Computed values

We ran r2SCAN on Ti3W (111) (Fm-3m, no. 225) (outermost layer a half-occupied layer of Ti, subsurface Ti and W) and found that its mean of the two principal surface stresses (tension positive) is 2.3 N/m.

When YZnAsO (001) (P4/nmm, no. 129) (outermost layer a half-occupied layer of Zn, subsurface As) is calculated with r2SCAN, the mean of the two principal surface stresses (tension positive) is -0.5 N/m.

When the (10-11) surface of Ba6NiPd (P-31c) (ending in half a plane of Ni over Ba) is calculated with r2SCAN, the mean of the two principal surface stresses (tension positive) is 0.2 N/m.

We ran r2SCAN on Ba6Os2ON6 (10-11) (R-3, no. 148) (outermost layer N, subsurface Ba and OsN) and found that its mean of the two principal surface stresses (tension positive) is 0.3 N/m.

We ran r2SCAN on Nb2Ir2InSb (101) (I-42d, no. 122) (outermost layer a half-occupied layer of Ir, subsurface NbSb) and found that its mean of the two principal surface stresses (tension positive) is 2.2 N/m.

We ran r2SCAN+rVV10 on Ca2ScHfBi4 (100) (P2/m, no. 10) (outermost layer a half-occupied layer of CaSc, subsurface Bi) and found that its mean of the two principal surface stresses (tension positive) is 0.0 N/m.

When Sc5As4Se (001) (Immm, no. 71) (outermost layer a half-occupied layer of ScSe, subsurface As) is calculated with r2SCAN, the mean of the two principal surface stresses (tension positive) is 0.8 N/m.

When the (010) surface of Sr11Mg2Si10 (C2/m) (ending in Sr11Mg2Si10 over Sr11Mg2Si10) is calculated with r2SCAN, the mean of the two principal surface stresses (tension positive) is 0.4 N/m.

We ran r2SCAN+rVV10 on rhombohedral bismuth (01-12) (outermost layer Bi, subsurface Bi) and found that its mean of the two principal surface stresses (tension positive) is -0.6 N/m.

We ran r2SCAN+rVV10 on the (001) facet of BaTe2 (barium ditelluride) (Pnma, no. 62) (outermost layer Te, subsurface Ba) and found that its mean of the two principal surface stresses (tension positive) is -0.1 N/m.

We ran r2SCAN on LaPdAl4 (001) (Cmcm, no. 63) (outermost layer a half-occupied layer of Al, subsurface Al and LaPdAl) and found that its mean of the two principal surface stresses (tension positive) is 0.8 N/m.

When PrVGe3 (10-10) (P63/mmc, no. 194) (outermost layer Ge, subsurface Pr) is calculated with r2SCAN, the mean of the two principal surface stresses (tension positive) is 3.0 N/m.

We ran r2SCAN on LaNiO3 (100) (Pnma, no. 62) (outermost layer O, subsurface LaNiO) and found that its mean of the two principal surface stresses (tension positive) is 0.8 N/m.

We ran r2SCAN on La4Pt2Bi (010) (Cmcm, no. 63) (outermost layer a half-occupied layer of La, subsurface La) and found that its mean of the two principal surface stresses (tension positive) is -0.1 N/m.

When Pu2Pt2In (110) (P4/mbm, no. 127) (outermost layer a half-occupied layer of In, subsurface Pu) is calculated with r2SCAN, the mean of the two principal surface stresses (tension positive) is 0.6 N/m.

When CaRu2Ge2 (101) (I4/mmm, no. 139) (outermost layer a half-occupied layer of Ca, subsurface Ru) is calculated with r2SCAN, the mean of the two principal surface stresses (tension positive) is 0.7 N/m.